DFT results

## the first transition state in the aqueous cleavage of the Si-O bond of Si(OSiH3)(OH)F-OSiH3 (a cluster model of SiO2) by H2F3⁻, 3 further explicit waters, etchant at 1 mol/L, associative path; at this point: Si-F forms
B3LYP-D4/C-PCM results
internuclear distance of the scissile Si–O bond to the leaving group: 1.622 Å
imaginary frequency magnitude: 143 cm⁻¹
d(Si–F) of the forming bond: 2.225 Å
attack angle relative to the bond to the leaving group: 82 °

## Cl at the coincidence-site-lattice interface Ru(0001)/bcc Ta(110), areal solute density 1/0.76 nm⁻², commensurate 6:5 surface cells, θ = 19.5°, ε(Ta) = 0.2%, -1.8%
RPBE results
remark: the same calculation in r2SCAN missed its lab check; an idealized interface, with no sites tried inside the Ta; the conductor would break within itself first
Rice-Wang change in work of separation per solute atom, solute on the Ru fracture surface (negative if embrittling): -4.64 eV

## In-Ga-Zn oxide (amorphous, 2:1:3 metal atomic ratio), O atom (bonded to 1 In and 3 Zn; to 4 Zn without the defect; 2.13 Å from the defect) at interstitial H (charge -1; as H on metal; nearest metals Zn at 1.5 Å, Zn at 1.8 Å, Zn at 1.9 Å, Zn at 2.9 Å and Zn at 3.4 Å)
HSE06 on r2SCAN geometries results
remark: such values missed their lab check; a learned potential made the glass; usually not the lowest form at this charge; includes a lasting rearrangement of the glass
NQCC C_Q for ¹⁷O: 2.51 MHz

## the reaction Hf(NH3)Br4* → Hf(NH2)Br4* + H* on Hf/N-terminated HfN(100)
RPBE//rev-vdW-DF2 results
remark: a much lower path may exist
ETS − EIS, with the adsorbed reactant as initial state: 1.73 eV

## reaction Ru(Me-amd)2(CO)2* → Ru(Me-amd)(CO)2* + Me-amd* on Ru(10-15) precovered with 17.7 Si per nm², 1.69 nm² cell, Me-amd: N,N'-dimethylacetamidinate
optB88-vdW//rev-vdW-DF2 results
remark: the same calculation in rev-vdW-DF2 missed its lab check on clean surfaces' barriers; the surface itself rearranges; the layer is metastable; DFT didn't follow the whole path
ETS − EIS, with the adsorbed reactant as initial state: 0.34 eV
ETS − E(gas-phase reactant): -2.24 eV

## amorphous In-Ga oxide (In:Ga = 1:2), O atom (neighbours Ga at 1.85 Å (which has 4 O), Ga at 1.89 Å (4 O), Ga at 2.05 Å (5 O); 2.8 Å from the defect) at an O vacancy (charge +2; the missing O was bonded to 1 In and 2 Ga; nearest metals In at 2.1 Å, Ga at 2.2 Å, Ga at 2.4 Å, Ga at 3.0 Å and Ga at 3.7 Å)
LAK on r2SCAN geometries results
remark: such values missed their lab check; a learned potential made the glass; includes a lasting rearrangement of the glass
NQCC C_Q for ¹⁷O: -6.10 MHz
EFG asymmetry parameter η: 0.76

## the reaction Rh(EtCp)(cod)* → Rh(cod)* + (EtCp)* on Rh(111) precovered with 10.2 H per nm², 1.57 nm² cell, cod: 1,5-cyclooctadiene
optB88-vdW//rev-vdW-DF2 results
remark: the same calculation in rev-vdW-DF2 missed its lab check on clean surfaces' barriers; the path may rise further; any barrier to entering the layer is left out; only an estimate, as no saddle converged
ETS − E(gas-phase reactant): -0.98 eV

## single Sn atom adsorbed on 4H-SiC(0001) whose top-layer Si atoms each carry one H, no chemical reaction with the support
HSE06+D3(BJ)//r2SCAN+rVV10 results
remark: the same calculation in r2SCAN+rVV10 missed its lab check
E_bind vs. free atom (> 0 if bound): 0.65 eV

## atomic Co adsorbed on Co/Si-terminated CoSi(100) precovered with 15.4 Si per nm², slab cell with a surface area of 1.56 nm²
rev-vdW-DF2 results
remark: the surface itself rearranges; the layer is metastable
minimum bond length from adsorbed-species cobalt to surface silicon: 2.29 Å
shortest bond from adsorbate Co to surface Co: 2.65 Å

## α-cristobalite SiO2(101) with 4.9 single silanols per nm², etch step (*O)2TiF2 + HF(g) + H2O(g) → (*O)TiF3 + *OH + H2O(g) (HF breaking the Ti-O back bond, with H2O as the proton's relay; once the site has reacted with 1 HF; Ti in place of the reacting Si atom; the site also has a dative bond to *OH), 1.63 nm² cell
HSE06-D3(BJ)//r2SCAN+rVV10 results
remark: the path runs on past a lower adduct
theoretical band gap Eg of the thin slab after reaction (surface states included, any gas-phase product removed): 5.19 eV
highest occupied energy level of the slab relative to vacuum after the reaction step and removal of any gaseous product: -8.96 eV
vacuum-aligned lowest unoccupied level of the product slab, free of gaseous products: -3.77 eV

## Sn_4 cluster on the clean RuAl(110) surface, putative global minimum, unreacted with the surface
PBEsol results
remark: the same calculation in r2SCAN+rVV10 missed its lab check; the program warned about an electronic state
Eb/n relative to isolated gas-phase atoms (positive = bound): 4.74 eV

## hydroxylated α-Al2O3(0001), with 15.3 bridging OH per nm², reaction O-H* + NbF5 → O-NbF4* + HF (first ligand exchange), A_cell = 1.37 nm²
r2SCAN+rVV10 results
highest occupied level of the slab relative to the vacuum level after the reaction and removal of any gaseous product: -6.87 eV
lowest unoccupied energy level of the product slab with respect to vacuum, without any gaseous by-product: -2.68 eV
Δμ⊥ per cell after the step vs. the surface before it (positive outward, any gas product removed): -0.98 e Å

## non-crystalline InGaZnO4 with OH, rearranged, then with added HF at an areal density of 5.2 nm⁻², recoil ejection of F from the surface, F atom 0.69 Å below the topmost atom, with 1 F-Zn bond to the surface, recoil along the outward surface normal, 1.16 nm² cell, 0 K
r2SCAN molecular dynamics results
remark: not checked against measurements; the fragment may still share charge with the slab where its flight was stopped; a learned potential made the glass
outward kinetic energy of the emitted fluorine atom far from the surface, estimated for a recoil of 6.383 eV: 0.15 eV

## amorphous In-Ga-Zn oxide (In:Ga:Zn = 5:1:6), In atom (with a share of the trapped electrons; neighbours O at 2.09, 2.10 and 2.17 Å; nearest metal Zn at 2.82 Å; 4.02 Å from the defect) at interstitial H (charge -1; as a hydroxyl; nearest metals Zn at 2.2 Å, Zn at 2.4 Å, In at 2.5 Å, Zn at 2.7 Å and In at 2.7 Å)
r2SCAN results
remark: such values missed their lab check, which had only other elements; a learned potential made the glass; it may ionize in a larger cell; metals trap two of the electrons, and in HSE06 such forms are almost never as stable as charge +1
¹¹⁵In quadrupolar coupling constant C_Q: -317 MHz
EFG asymmetry parameter η: 0.55

## clean TiN(100) surface, ordered monolayer of the alkyne C12H5F17 (R-C≡CH → RCC* + ½ H2, R = 1H,1H,2H,2H-perfluorodecyl)
r2SCAN+rVV10 on rev-vdW-DF2 geometries results
remark: this kind of calculation missed its lab check
packing density with the lowest energy per molecule among 2.8, 3.2 and 3.74: 3.20 molecules/nm²

## an extra Ru atom in amorphous GeO2, mean over cells' lowest sites
HSE06 on r2SCAN geometries results
remark: not checked against measurements; a learned potential made the glass
triple donor level (3+/2+) above Ev: 1.37 eV
double donor level (2+/1+) above Ev: 2.64 eV
donor level (1+/0) above Ev: 3.64 eV
acceptor ionization energy (0/1-): 4.03 eV